{"formula": "InGaZnO4", "sg": "No. 10", "case": "(O_i + H_i) complex, Ga and Zn ordered in rows, charge -1, atom: O with 2 Ga at 1.80 to 1.99 Å and 2 Zn at 2.13 to 2.20 Å, 2.3 Å from the defect", "xc": "r²SCAN ΔSCF", "remark": "such values missed their lab check", "O 1s core-level shift relative to the same site in the perfect crystal [eV]": -1.26, "O 1s core-level binding energy shift relative to the average over O sites in the perfect crystal [eV]": -0.99, "O 1s BE shift due to initial-state effects, relative to the same lattice site in the pristine bulk [eV]": -1.27, "ΔE_B(O 1s) due to final-state effects (vs. the same site in the pristine host) [eV]": 0.01}